Simulation summary

monoclinic SrCaO4 [C2], -1.5% equibiaxial strain in (001) / hybrid DFT (HSE06) / atomic volume: 13.8 Å³/atom
PdSe2F [C2221] / DFT (PBEsol) / atomic volume: 18.5 Å³/atom